| compound | system | functional | remark | result |
|---|---|---|---|---|
| (benzene)(1,3-cyclohexadiene)ruthenium adsorbed on bare Ru(0001) | adsorbed as the whole molecule, 0.99 per square nanometre | rev-vdW-DF2 | the same calculation in r2SCAN+rVV10 missed its lab check; partly dissociated, with a bond stretched by over 18% | E_ads (negative for stable adsorption) -3.43 eV |
| atomic Cl adsorbed on Si-terminated CoSi2(111) precovered with 3.6 N(CH3)2 per nm² | 1.12 nm² cell | r2SCAN+rVV10//rev-vdW-DF2 | the same calculation in rev-vdW-DF2 missed its lab check on clean surfaces | adsorption energy (negative values indicate binding) -3.30 eV; ΔE_ads relative to the clean surface (positive = weaker adsorption) 0.06 eV |
| hexafluorobutadiene adsorbed on amorphous HfO2 with 6.7 F per nm² | adsorbed as the whole molecule, 0.84 per square nanometre | rev-vdW-DF2//r2SCAN+rVV10 | not checked against measurements; one small patch, and a learned potential made the glass; the surface is metastable, as it has a lower form | E_ads (negative for stable adsorption) -0.64 eV |
| Mo(CO)₆ adsorbed on an α-cristobalite SiO₂(101) slab carrying 4.9 F per nm² | adsorbed as the whole molecule, 0.61 per square nanometre | RPA+rSE@PBEsol//r2SCAN+rVV10 | not checked against measurements | E_ads (negative for stable adsorption) -0.47 eV |
| Al(CH₃)₂Cl/Al-terminated Al₃Ti(110) with an Br precoverage of 8.6 nm⁻² | slab cell with a surface area of 1.4 nm² | optB88-vdW//rev-vdW-DF2 | the same calculation in rev-vdW-DF2 missed its lab check on clean surfaces; the surface itself rearranges; the layer rearranges into a lower form than its reference; may include a further rebuilding of the surface | adsorption energy (negative values indicate binding) -0.40 eV |
| CH₃C(O)CHCCH₂ adsorbed on the Al/Cu-terminated (001) surface of η2-CuAl, indexed with b < c < a | - | rev-vdW-DF2 | this method missed its lab check | adsorption energy (negative values indicate binding) -3.28 eV; formation energy referenced to gas-phase CH₄, H₂O and H₂ 3.99 eV |
| adsorbed CH₄ on Rh(211) with preadsorbed CH₃ at 7.5 per nm² | slab cell with a surface area of 1.07 nm² | RPBE//rev-vdW-DF2 | the same calculation in rev-vdW-DF2 missed its lab check on clean surfaces | adsorption energy (negative values indicate binding) 0.05 eV; ΔE_ads relative to the clean surface (positive = weaker adsorption) -0.09 eV |
| adsorbed (CH₃)₂NNH₂ on Ir(111) with preadsorbed PF₃ at 2.9 per nm² | slab cell with a surface area of 1.03 nm² | RPBE//rev-vdW-DF2 | the same calculation in rev-vdW-DF2 missed its lab check on clean surfaces | adsorption energy (negative values indicate binding) -0.39 eV; ΔE_ads relative to the clean surface (positive = weaker adsorption) 0.08 eV |